Calculated properties

C₁₈H₈F₂S₂ (P2₁/c) by r2SCAN+rVV10 -> n(F 2p) per atom summed over filled states 5.2, occupied F 2p band centre relative to the VBM -6.74 eV
UVCl₆ (uranium vanadium chloride) (C2/m) by r2SCAN+U+rVV10 -> U-projected spin moment magnitude from a calculation with spin-orbit coupling 1.81 μ_B, V-projected spin moment magnitude from a calculation with spin-orbit coupling 2.41 μ_B
intermetallic Co₃Ir₇ (C2/m) by DFT (r2SCAN) -> ΔEf 0.04 eV atom⁻¹
PtTe (P42/mmc) by r2SCAN+rVV10 -> bulk modulus 99 GPa
Ca₂Rh₄GeSb₃ (P4̄m2) by DFT (r2SCAN) -> L* 76, CIE a* 3, CIELAB yellow-blue coordinate b* 10, CIE 1976 a,b chroma 11
intermetallic La₃AlSn₃ (C2/m) by DFT (r2SCAN) -> net spin magnetisation including spin-orbit coupling 0.47 μB per formula unit
intermetallic Hf₂Ti₃Sn (Fmmm) by DFT (r2SCAN) -> n(Sn 5p) per atom summed over filled states 3.2, occupied Sn 5p band center relative to the Fermi level -3.23 eV
RbMnNpS4 (P21/m) by r2SCAN+rVV10 -> Mn-projected spin moment magnitude from a calculation with spin-orbit coupling 3.22 μ_B, Np-projected spin moment magnitude from a calculation with spin-orbit coupling 3.11 μ_B, net spin magnetisation including spin-orbit coupling 6.88 μB per formula unit
intermetallic V₄WAl (Cmmm) by DFT (r2SCAN) -> ΔEf -0.12 eV atom⁻¹
CsTe4 (P21/c) by r2SCAN+rVV10 -> average atomic basin volume of cesium from Bader analysis 41.0 Å3, average atomic basin volume of tellurium from Bader analysis 40.3 Å3
intermetallic BaAlSn₂ (Cmcm) by DFT (r2SCAN) -> Ba 5d PDOS at EF (states/eV/Ba atom) 0.30, Al 3p PDOS at EF (states/eV/Al atom) 0.19, Sn 5s PDOS at EF (states/eV/Sn atom) 0.068, Sn 5p PDOS at EF (states/eV/Sn atom) 0.36
V₄CAs₂N (P3̄m1) by DFT (r2SCAN) -> worst-axis resistivity scaling figure of merit ρ0 × λ 15.1 ×10⁻¹⁶ Ω m²
NaCoNbS₃ (sodium cobalt niobium sulfide) (P2₁/m) by DFT (r2SCAN) -> average atomic basin volume of sodium from Bader analysis 9.5 Å3, average atomic basin volume of cobalt from Bader analysis 11.3 Å3, average atomic basin volume of niobium from Bader analysis 12.3 Å3, average atomic basin volume of sulfur from Bader analysis 25.9 Å3
Bi₂Sn₃S₆ (bismuth tin sulfide) (C2/m) by r2SCAN+rVV10 -> electron DOS effective mass 0.31 m_e, conduction-band effective DOS at 300 K 4.4e+18 per cm³, CB1–CB2 separation 0.00 eV, effective mass of holes 0.25 m_e, valence-band density-of-states effective mass 0.22 m_e, Nv at 300 K 2.5e+18 per cm³
Ni₅Ga₂Te₄ (nickel gallium telluride) (P3̄m1) by r2SCAN+rVV10 -> L* 75, CIE a* 3, CIELAB yellow-blue coordinate b* -2, CIE 1976 a,b chroma 3
C₈H₁₅NO₂ (P1̄) by r2SCAN+rVV10 -> modulus of rigidity 8.8 GPa, tensile modulus 22.6 GPa, Poisson's ratio 0.28, volumetric mass density 1.38 g/cm^3, bulk modulus under hydrostatic loading 16.2 GPa, universal anisotropic index 1.1